- wet-etch reaction in which aqueous NH2O⁻ breaks the Si-Si bond of silicon modeled as a SiHF2-SiH3 cluster, 3 additional explicit H₂O, etchant at 1 mol L⁻¹, associative reaction path: LC-ωPBE-D3(BJ)/SMD//B3LYP-D4 (remark: this method missed its lab check) Gibbs energy barrier at 25 °C (largest rise from the reactants or any minimum reached first) 57.8 kJ/mol, log10 of the Eyring rate per bond in s⁻¹ (25 °C, 1 mol/L of etchant) 2.7
- solid Al2O3 (R-3c), etch reaction 1/2 Al2O3(s) + 3 HCl(g) + CH3CN(g) → AlCl3(CH3CN)(g) + 1.5 H2O(g): rev-vdW-DF2//r2SCAN+rVV10 (remark: only r2SCAN+rVV10 has a lab check's verdict) overall reaction energy per atom removed 0.16 eV
- amorphous In-Ga-Zn oxide (In:Ga:Zn = 1:3:2), O atom (neighbours Ga at 1.79 Å (which has 4 O), Zn at 1.93 Å (5 O), In at 2.02 Å (4 O); 2.49 Å from the defect) at an O vacancy with one H 2.4 Å away (charge 0; as H on metal; the missing O was bonded to 2 In, 1 Ga and 1 Zn; the metals nearest to the vacant site are In at 2.0 Å, In at 2.1 Å, Ga at 2.2 Å, Zn at 2.5 Å and Zn at 3.6 Å): LAK on r2SCAN geometries (remark: not checked against measurements; a learned potential made the glass; this form is never the stable one in HSE06) isotropic ¹⁷O hyperfine coupling -32.3 MHz, principal ¹⁷O hyperfine value (smallest in size) -22.2 MHz, principal ¹⁷O hyperfine value (middle in size) -22.4 MHz, principal ¹⁷O hyperfine value (largest in size) -52.2 MHz
- LaSi2 (I4_1/amd), Si interstitial: RPBE + transition-state theory with r2SCAN vibrations (remark: the same calculation in r2SCAN missed its lab check on diffusion in compounds; a lower path may exist) log10 of the defect's own diffusion coefficient in cm²/s at 300 °C (in the basal plane) -6.9
- substitutional Ir at the Mo site 2.4 Å below the Si-terminated Mo3Si(110) surface: BEEF-vdW on rescaled rev-vdW-DF2 geometries (remark: the same calculation in rev-vdW-DF2 missed its lab check on pure metals) substitution energy (Ir taken from solid Ir, Mo returned to solid Mo) 0.42 eV, segregation energy (from the like site 4.1 Å deep, negative if this site is favored) -0.29 eV
- Pt(C2H5)F5(ads) → Pt(C2H4)F5(ads) + H(ads) on the Pt(111) surface: optB88-vdW//rev-vdW-DF2 (remark: this method puts whole depositions too far uphill) reaction energy (each species adsorbed separately) 0.38 eV
- H at a Σ = 7 (321)[-111] symmetric tilt boundary in BCC W, Γ = 1/0.94 atoms/nm²: DFT (r2SCAN) (remark: not checked against measurements) free-surface segregation energy from an interstitial site in bulk W (negative if bound) (solute left where the cleavage finds it) -1.62 eV
- N substituting for O near the a-SiO2/a-InGaZnO4 interface, z = 0.3 Å into a-SiO2 (z = 0 at interface 1), bonding neighbors: 1 In, 1 Si, 1 Zn: HISS (remark: one site in one model; includes a wider rearrangement of the stack; not converged with the cell's size; the same calculation in HSE06 missed its lab check) transition level above valence band of amorphous InGaZnO4 (+1/-1) 2.59 eV
- reaction Rh(C2H4)2(acac)* → Rh(C2H4)2* + acac* on Rh(111) precovered with 15.9 Zn per nm², 1.57 nm² cell, acac: acetylacetonate: RPBE//rev-vdW-DF2 (remark: DFT didn't follow the whole path) energy of the transition state relative to the gas-phase reactant 2.28 eV
- β-phase Si3N4(0001) at coverages of 6.0 NH2 nm⁻² and 6.0 NH nm⁻², reaction N-H* + PO(OMe)3 → N-PO(OMe)2* + MeOH (first ligand exchange), 1.50 nm² surface cell: transition-state theory on HSE06-D3(BJ)//r2SCAN+rVV10 (remark: r2SCAN+rVV10 missed its lab check on barriers) log10 of the rate constant of crossing the barrier in s⁻¹ (from the adsorbed state, 100 °C) -10.5, log10 of the rate constant of crossing the barrier in s⁻¹ (from the adsorbed state, 200 °C) -5.8, log10 of the rate constant of crossing the barrier in s⁻¹ (from the adsorbed state, 300 °C) -2.7, log10 of the rate constant of crossing the barrier in s⁻¹ (from the adsorbed state, 400 °C) -0.5
- cubic Y2O3, N-on-O substitution, M_tot = 1 μ_B at q = +2, M_tot = 0 μ_B at q = +1: DFT (r2SCAN) (remark: one charge is never the lowest (negative U); the spin is unsure; such energies were too low in their lab check) vertical emission energy if radiative (electron capture at charge +2) 2.23 eV, vertical photoionization energy (electron release from charge +1) 4.65 eV
- anatase TiO2 (I41/amd), Cr on Ti's site, charge +1, spin 1/2, about Cs symmetry, nucleus: O with 1 Cr at 1.63 Å and 2 Ti at 2.24 to 2.35 Å, 1.63 Å from the atom with the most spin: hybrid DFT (HSE06) net p spin on the atom (in its PAW sphere) -0.164 electrons